compound & symmetry & theory & computed direct gap Eg^dir [eV] & computed Eg^SOC [eV] \\
\hline
Ba2NiUO6 & Fm-3m & r2SCAN+U & 1.65 & 1.43 \\